Simulation summary

Formula & Space group & System & Theory & Electron affinity χ [eV] \\
\hline
Ge3Si & P3m1 & (11-20) surface, 11.8 Å film, hydrogen-capped & GGA-PBE & 3.6 \\
NaI & - & (110) film, about 11 Å thick, with Rb for the outermost Na & HSE06@PBE & 1.0 \\